Calculated properties

We ran PBEsol, from the optical spectrum on PtAlGe (space group F-43m) (wavelength: 633, thickness: 10) and found that its ωp,intra is 6.81 eV.
We ran HSE06+D3 on YZnCCl (space group P-3m1) and found that its enthalpy of formation is -1.00 eV atom⁻¹.
When Ho4Sn3S12 (space group R3c) is calculated with r2SCAN+rVV10, the enthalpy of formation is -1.44 eV atom⁻¹.
We ran r2SCAN on RhBe4Ge (space group F-43m) and found that its magnetization M is 0.00 Bohr magnetons per atom.